Simulation summary

Mn3CuN (R-3m) by DFT-PBEsol (remark: not the ground state) → net spin moment 1.06 μ_B/atom
CoPdGe (P4/nmm) by optB88-vdW → net spin moment 0.14 μ_B/atom
MnNi2, (110) slab, thickness ≈ 8 Å by WC → net spin moment 1.57 μ_B/atom
PtNi5 (Pmmm) by DFT (LDA) → net spin moment 0.60 μ_B/atom